OsTi₁₁B₂₄ in R3̄m, no. 166, dilute Os solute | DFT (r2SCAN) | dopant solution energy: 1.27 eV | dopant solution enthalpy ΔH_sol at the solid solubility limit: 1.97 eV | ΔV per solute atom: -0.4 Å3 | Eb (solute–vacancy): 1.16 eV
ZnNi₁₅Si₂₄ in P3m1, no. 156, dilute Zn solute | DFT (r2SCAN) (remark: with the Zn on Si) | dopant solution energy: 0.43 eV | dopant solution enthalpy ΔH_sol at the solid solubility limit: 0.67 eV | ΔV per solute atom: 2.6 Å3 | Eb (solute–vacancy): 0.08 eV
MoTa₁₁Si₂₄ in C2, no. 5, dilute Mo solute | DFT (r2SCAN) | dopant solution energy: -1.15 eV | dopant solution enthalpy ΔH_sol at the solid solubility limit: 0.26 eV | ΔV per solute atom: -3.1 Å3 | Eb (solute–vacancy): 0.18 eV
IrSc₁₅C₈ in P3m1, no. 156, dilute Ir solute | DFT (r2SCAN) (remark: with the Ir on C) | dopant solution energy: -0.34 eV | dopant solution enthalpy ΔH_sol at the solid solubility limit: 2.27 eV | ΔV per solute atom: 10.7 Å3 | Eb (solute–vacancy): 0.11 eV